- reaction Co(acac)2* → Co(acac)* + acac* on Si-terminated CoSi2(111) precovered with 2.7 N(CH3)2 per nm², 1.49 nm² cell, acac: acetylacetonate: optB88-vdW//rev-vdW-DF2 (remark: the same calculation in rev-vdW-DF2 missed its lab check on clean surfaces' barriers) activation barrier from the adsorbed reactant 0.17 eV, energy of the transition state relative to the gas-phase reactant -1.72 eV, energy of the transition state less that on the clean surface, both relative to the gas -0.38 eV
- the reaction CH3OH* → CH3* + OH* on Rh(211) precovered with 1.7 hfac per nm², 1.78 nm² cell, hfac: hexafluoroacetylacetonate: r2SCAN+rVV10//rev-vdW-DF2 (remark: the same calculation in rev-vdW-DF2 missed its lab check on clean surfaces' barriers; the layer has a lower arrangement that the search missed; the search may have missed a lower arrangement of the layer; the slab's lower magnetic state isn't used) activation barrier from the adsorbed reactant 1.54 eV, reverse activation barrier from the separately adsorbed products 2.22 eV
- dissociation of adsorbed MoOCl4 into adsorbed MoOCl3 and Cl on the H-covered, Si-terminated Mo3Si(110) surface (14.8 H nm⁻²), lateral cell area: 1.35 nm²: optB88-vdW//rev-vdW-DF2 (remark: the same calculation in rev-vdW-DF2 missed its lab check on clean surfaces' barriers; the layer rearranges into a higher form than its reference, and a lower one may exist; it may split as it lands; the saddle has no imaginary mode on a rigid slab) activation barrier from the adsorbed reactant 0.19 eV
- the reaction AlH(MeCp)* → AlH* + (MeCp)* on Al-terminated D023-ZrAl3(110): r2SCAN+rVV10//rev-vdW-DF2 (remark: the same calculation in rev-vdW-DF2 missed its lab check) activation barrier from the adsorbed reactant 0.60 eV
- reaction Al(N(CH3)2)Cl2* → AlCl2* + N(CH3)2* on Al/Cu-terminated θ-CuAl2(101): rev-vdW-DF2 (remark: this method missed its lab check) activation barrier from the adsorbed reactant 0.63 eV, energy of the transition state relative to the gas-phase reactant -1.49 eV
- the reaction AlH(N(CH3)2)2* → Al(N(CH3)2)2* + H* on Al/Ru-terminated RuAl(110): r2SCAN+rVV10//rev-vdW-DF2 (remark: the same calculation in rev-vdW-DF2 missed its lab check; the slab's lower magnetic state isn't used; the top lies below the separated reactants or products) activation barrier from the adsorbed reactant 0.14 eV, energy of the transition state relative to the gas-phase reactant -3.78 eV
- reaction Al(N(CH3)2)3* → Al(N(CH3)2)2* + N(CH3)2* on Al/Ni-terminated NiAl(110) precovered with 2.4 dmap per nm², 1.64 nm² cell, dmap: 1-dimethylamino-2-propoxide: RPBE//rev-vdW-DF2 (remark: the surface itself rearranges; the layer rearranges into a higher form than its reference, and a lower one may exist; the layer has a lower arrangement that the search missed; the reactant is unbound in this method, so this means little) activation barrier from the adsorbed reactant 0.73 eV
- step cyclo[CH(CH3)CH2CH2CH2CH2]* → cyclo[C(CH3)CH2CH2CH2CH2]* + H* on silicon-terminated HfSi(210) (axes b < c < a): r2SCAN+rVV10//rev-vdW-DF2 (remark: the same calculation in rev-vdW-DF2 missed its lab check) activation barrier from the adsorbed reactant 1.06 eV, energy of the transition state relative to the gas-phase reactant 0.38 eV
- dissociation of adsorbed SiH4 into adsorbed SiH3 and H on the Ni-covered, Si-terminated NiSi2(111) surface (13.0 Ni nm⁻²), lateral cell area: 1.15 nm²: rev-vdW-DF2 (remark: this method missed its lab check on clean surfaces' barriers) activation barrier from the adsorbed reactant 0.09 eV, reverse activation barrier from the separately adsorbed products 0.55 eV, energy of the transition state relative to the gas-phase reactant -1.44 eV
- the reaction HN(CH3)2* → N(CH3)2* + H* on Si/Ti-terminated Ti5Si3(0001): r2SCAN+rVV10//rev-vdW-DF2 (remark: the same calculation in rev-vdW-DF2 missed its lab check; run without spin, with rev-vdW-DF2's change with spin added; the program warned about an electronic state) activation barrier from the adsorbed reactant 0.80 eV, energy of the transition state relative to the gas-phase reactant -0.73 eV
- bond scission of adsorbed SiF3CH3 that gives CH3* and SiF3* on the Si-terminated (110) surface of Mo5Si3: RPBE//rev-vdW-DF2 (remark: the reactant is unbound in this method, so this means little) activation barrier from the adsorbed reactant 2.17 eV
- O2* dissociation to 2 O* on Ru(10-15) + 1.2 dmbd/nm², 1.69 nm² cell, dmbd: 2,3-dimethylbutadiene: r2SCAN+rVV10//rev-vdW-DF2 (remark: the same calculation in rev-vdW-DF2 missed its lab check on clean surfaces' barriers; an adsorbed state may be short-lived; it may split as it lands) activation barrier from the adsorbed reactant 0.04 eV
- cleavage of SiH3N(CH3)2* into SiH2N(CH3)2* and H* on the (111) face of Ni/Si-terminated NiSi predosed with 0.6 iPr-dad per square nanometre, 1.54 nm² cell, iPr-dad: 1,4-diisopropyl-1,4-diazabutadiene: r2SCAN+rVV10//rev-vdW-DF2 (remark: the same calculation in rev-vdW-DF2 missed its lab check on clean surfaces' barriers; an adsorbed state may be short-lived) activation barrier from the adsorbed reactant 0.05 eV
- Ir(CH2CHCH2)3* dissociation to Ir(CH2CHCH2)2(CH2CCH2)* + H* on CH2CHCH2/Ir(111) with 1.9 CH2CHCH2 species/nm², lateral cell area: 1.61 nm²: optB88-vdW//rev-vdW-DF2 (remark: the same calculation in rev-vdW-DF2 missed its lab check on clean surfaces' barriers) activation barrier from the adsorbed reactant 0.50 eV
- elementary step SiICH3* → SiCH3* + I* over the silicon-terminated (021) facet of C49-phase TiSi2 (axis convention a < c < b): rev-vdW-DF2 (remark: this method missed its lab check; only an estimate, as no saddle converged) activation barrier from the adsorbed reactant 0.13 eV
- AlH(CH3)2* → Al(CH3)2* + H* over Al-terminated Al3Ti(110) in the presence of 3.6 N(CH3)2 per nm², lateral cell area: 1.4 nm²: rev-vdW-DF2 (remark: this method missed its lab check on clean surfaces' barriers; the layer rearranges into a higher form than its reference, and a lower one may exist; an adsorbed state may be short-lived; it may split as it lands; only an estimate, as no saddle converged) activation barrier from the adsorbed reactant 0.01 eV
- the reaction H2* → 2 H* on Si-terminated tetragonal WSi2(112) precovered with 9.6 N per nm², 1.24 nm² cell: rev-vdW-DF2 (remark: this method missed its lab check on clean surfaces' barriers; the surface itself rearranges; the layer rearranges into a lower form than its reference; the layer has a lower arrangement that the search missed; counts from the reactant's rearranged layer; the top may be too high, as its layer is in a higher form than the reactant's; may include a further rebuilding of the surface) activation barrier from the adsorbed reactant 1.22 eV
- reaction HCl* → Cl* + H* on Si-terminated PtSi(011) (axes b < a < c) precovered with 10.1 Si per nm², lateral cell area: 1.58 nm²: optB88-vdW//rev-vdW-DF2 (remark: the same calculation in rev-vdW-DF2 missed its lab check on clean surfaces' barriers) activation barrier from the adsorbed reactant 0.06 eV, reverse activation barrier from the separately adsorbed products 1.68 eV, energy of the transition state relative to the gas-phase reactant -0.32 eV, energy of the transition state less that on the clean surface, both relative to the gas -0.21 eV
- the reaction MoOCl4* → MoCl4* + O* on Si-terminated tetragonal MoSi2(112) precovered with 6.5 CH3 per nm², 1.24 nm² cell: optB88-vdW//rev-vdW-DF2 (remark: the same calculation in rev-vdW-DF2 missed its lab check on clean surfaces' barriers; the surface itself rearranges; the layer rearranges into a higher form than its reference, and a lower one may exist; an adsorbed state may be short-lived; the layer has a lower arrangement that the search missed; the saddle has no imaginary mode on a rigid slab; may include a further rebuilding of the surface) activation barrier from the adsorbed reactant 1.44 eV
- reaction Zr(CH3O)(MeCp)2(CH3)* → Zr(cyclo[C(CH2)CHCHCHCH])(CH3O)(MeCp)(CH3)* + H* on Si-terminated ZrSi2(021) (axes c < a < b): r2SCAN+rVV10//rev-vdW-DF2 (remark: the same calculation in rev-vdW-DF2 missed its lab check) activation barrier from the adsorbed reactant 1.49 eV, energy of the transition state relative to the gas-phase reactant -0.14 eV
- the reaction MoO2Cl2* → MoO2Cl* + Cl* on Mo(110) precovered with 7.1 CO per nm², 1.12 nm² cell: RPBE//rev-vdW-DF2 (remark: it may split as it lands) activation barrier from the adsorbed reactant 0.03 eV
- the reaction Al(EtCp)Cl* → AlCl* + (EtCp)* on Al-terminated Ni2Al3(10-11): r2SCAN+rVV10//rev-vdW-DF2 (remark: the same calculation in rev-vdW-DF2 missed its lab check; DFT didn't follow the whole path) activation barrier from the adsorbed reactant 0.61 eV
- CH2NH2* dissociation to CHNH2* + H* at the (111) surface of platinum: rev-vdW-DF2 (remark: this method missed its lab check) activation barrier from the adsorbed reactant 0.82 eV